Calculated properties

NaTeO2Br (space group P21/m) was studied in DFT-HSE06, where its calculated energy band gap equals 3.31 eV.

Within DFT-r2SCAN, the Fe-Pt compound Fe3Pt2 (space group P4/mmm) is found to have a calculated energy band gap of 0.00 eV.

CsZnUS3 (space group Cmcm) was studied in DFT-HSE06, where its calculated energy band gap equals 0.96 eV.

the Lu-Pt-Al compound LuPtAl (space group Pnma) was studied in DFT-r2SCAN, where its calculated energy band gap equals 0.00 eV.

the Ta-Cr-Ga compound Ta3Cr8Ga (space group P3m1) was studied in DFT-HSE06, where its calculated energy band gap equals 0.00 eV.

Within DFT-HSE06, Rb2Ni3Se4 (rubidium nickel selenide) (space group Fmmm) is found to have a calculated energy band gap of 1.74 eV.

Within DFT-r2SCAN, the Zr-V-Ru compound Zr2V3Ru (space group P63/mmc) is found to have a calculated energy band gap of 0.00 eV.

the Rh-Pt compound Rh7Pt (space group Fm-3m) was studied in DFT-r2SCAN, where its calculated energy band gap equals 0.00 eV.

ThHTeI (space group R3m) was studied in DFT-HSE06, where its calculated energy band gap equals 2.57 eV.

NaTlPu2Cl8 (space group P2/m) was studied in DFT-HSE06, where its calculated energy band gap equals 3.38 eV.

CsMgAcF6 (cesium magnesium actinium fluoride) (space group Imma) was studied in DFT-r2SCAN, where its calculated energy band gap equals 7.02 eV.

Fr2LuAgF6 (francium lutetium silver fluoride) (space group Fm-3m) was studied in DFT-r2SCAN, where its calculated energy band gap equals 3.70 eV.

Pu2PoO6 (space group P-3m1) was studied in DFT-HSE06, where its calculated energy band gap equals 2.88 eV.

Li2CrHfS4 (lithium chromium hafnium sulfide) (space group P2/m) was studied in DFT-HSE06, where its calculated energy band gap equals 0.54 eV.

C5H16Cl2MgO9P2 (space group P-1) was studied in DFT-HSE06, where its calculated energy band gap equals 6.26 eV.

CsBC3BrF9 (space group P213) was studied in DFT-HSE06, where its calculated energy band gap equals 7.63 eV.

Experiment gives SrSnO3 (Pnma) a band gap of 4.16 eV. SrSnO3 (strontium tin oxide) (space group Imma) was studied in DFT-HSE06, where its calculated energy band gap equals 3.47 eV.

Fe2PSe3 (space group Pm) was studied in DFT-r2SCAN, where its calculated energy band gap equals 0.00 eV.

Within DFT-r2SCAN, MgMnPdAu (space group F-43m) is found to have a calculated energy band gap of 0.00 eV.

K2VSe2S (space group P-1) was studied in DFT-HSE06, where its calculated energy band gap equals 2.00 eV.

BiMnSe2Cl (space group C2/m) was studied in DFT-HSE06, where its calculated energy band gap equals 1.90 eV.

Within DFT-HSE06, C18H20N2O4S2 (space group P-1) is found to have a calculated energy band gap of 3.94 eV.

Within GW (G₀W₀@r²SCAN), Lu(OH)2Cl (space group P21/m) is found to have a calculated energy band gap of 7.80 eV.

Within DFT-r2SCAN, FrTa(AsO4)2 (space group C2/m) is found to have a calculated energy band gap of 3.73 eV.